Crystal  Case  Functional  Remark  Result
(001)-oriented monoclinic HfO$_{2}$ between (001)-oriented TaC electrodes  O vacancy (2.1 Å into the monoclinic HfO2(001) from the electrode's outer plane; nearest its centre are Hf at 1.8 Å, Ta at 2.2 Å and Hf at 2.2 Å) in a stack  PBEsol on r2SCAN geometries  atoms' shifts narrowly missed their lab check; one small model of the interface; the stack has a lower, rebuilt form; atoms move off their sites  defect-induced Hf 4f BE shift in the initial-state approximation (one atom, 1.8 Å from the defect center) -0.17 eV; defect-induced Ta 4f BE shift in the initial-state approximation (one atom, 2.2 Å from the defect center) -0.12 eV; defect-induced Hf 4f BE shift in the initial-state approximation (one atom, 2.2 Å from the defect center) 0.26 eV; defect-induced O 1s BE shift in the initial-state approximation (one atom, 2.3 Å from the defect center) -0.50 eV; defect-induced O 1s BE shift in the initial-state approximation (one atom, 2.4 Å from the defect center) 0.15 eV; defect-induced O 1s BE shift in the initial-state approximation (one atom, 2.6 Å from the defect center) 0.65 eV
orthorhombic Hf0.5Zr0.5O2(100) on amorphous SiO2  O vacancy (charge +2; 4.5 Å into the orthorhombic Hf0.5Zr0.5O2 from the interface; nearest its centre are Zr at 2.2 Å, O at 2.3 Å and Hf at 2.4 Å) in a stack  PBEsol on HSE06 geometries  atoms' shifts narrowly missed their lab check; one small model of the interface; the alloy is an ordered stand-in; includes a wider rearrangement of the stack  defect-induced Hf 4f BE shift in the initial-state approximation (one atom, 3.3 Å from the defect center) 0.27 eV; defect-induced Hf 4f BE shift in the initial-state approximation (one atom, 3.4 Å from the defect center) 0.39 eV; defect-induced Zr 3d BE shift in the initial-state approximation (one atom, 3.4 Å from the defect center) 0.51 eV; defect-induced O 1s BE shift in the initial-state approximation (one atom, 3.4 Å from the defect center) 0.38 eV